At the r²SCAN on HSE06 geometries level, an interstitial Ru atom (Ru_i) in diamond cubic elemental silicon [Fd-3m] (charge -1, spin 1/2, about D2d symmetry, nucleus: Ru with 10 Si at 2.44 to 2.73 Å, part of the defect and with the most spin) (remark: not checked against measurements) shows a ¹⁰¹Ru quadrupole coupling constant CQ of -65.8 MHz.